Calculated properties

HfWN2(11-20) slab (P-6m2, no. 187), 7.4 Å film
functional: DFT-PBE
E_vac − EF: 4.22 eV

LiFe6Ge4 (R-3m), (0001) surface, 12.8 Å film
functional: DFT-PBEsol
E_vac − EF: 4.88 eV

hexagonal close-packed Al(11-20) slab, 9.9 Å film
functional: DFT-PBEsol
E_vac − EF: 4.11 eV
experiment: Al (phase not stated): work function = 4.25 eV (in vacuum)

PbSnSb2(11-20) slab (P-6m2, no. 187), 7.7 Å film
functional: DFT (LDA)
E_vac − EF: 4.55 eV

NiZnSn8(100) slab (C222, no. 21), 12.9 Å film
functional: DFT-PBEsol
E_vac − EF: 4.05 eV

Td-TaIrTe4, 2D sheet, 1 layer
functional: DFT-PBE
remark: doubtful
E_vac − EF: 4.17 eV

Cu3Au-type Pt3Zn(111) slab, 8.9 Å film
functional: optB88-vdW
E_vac − EF: 5.40 eV

NaTiWO4 (P3m1, no. 156), 2D sheet, 1 layer
functional: r2SCAN+D3(BJ)
remark: doubtful
E_vac − EF: 6.79 eV

ZrMoP2(010) slab (Imm2, no. 44), 6.8 Å film
functional: WC
E_vac − EF: 4.31 eV

PtNi3(100) slab (C2/m, no. 12), 12.7 Å film
functional: DFT-PBE
E_vac − EF: 5.21 eV

BaAg2Ga(11-20) slab (R-3m, no. 166), 4.6 Å film
functional: optB88-vdW
E_vac − EF: 2.85 eV

AlSb (R-3m, no. 166), 2D sheet, 2 layers
functional: rev-vdW-DF2
E_vac − EF: 4.35 eV
experiment: AlSb (zincblende, F-43m): work function = 4.86 eV